1. vacant In site near the boundary between non-crystalline HfO2 and non-crystalline In3GaZn2O8, 3.2 Å into the a-In3GaZn2O8 from interface 1: r2SCAN (remark: one site in one model; shallow levels aren't counted; includes a wider rearrangement of the stack) equilibrium charge state for EF = E_VBM of a-In3GaZn2O8 1 e, stable charge state at the CBM of amorphous In3GaZn2O8 -3 e